With r²SCAN, we obtain for Mn₂Sn [P6₃/mmc, no. 194] an interband ε2 (3 eV) of 14 and an interband ε2 (5 eV) of 8.8.

With r²SCAN, we obtain for In₂Ni₆Sc₃ [Im3̄m, no. 229] an interband ε2 (3 eV) of 9.7 and an interband ε2 (5 eV) of 6.3.

Calculations on Nb3Be2 [P4/mbm] with r²SCAN yield an interband ε2 (0.5 eV) of 93, an interband ε2 (0.75 eV) of 58, an interband ε2 (1 eV) of 37, an interband ε2 (1.25 eV) of 30, an interband ε2 (1.5 eV) of 26 and an interband ε2 (2 eV) of 18.

With r²SCAN, we obtain for CuNTi₂V [P4/mmm, no. 123] an interband ε2 (0.5 eV) of 18, an interband ε2 (0.75 eV) of 32, an interband ε2 (1 eV) of 29, an interband ε2 (1.25 eV) of 29, an interband ε2 (1.5 eV) of 27 and an interband ε2 (2 eV) of 25.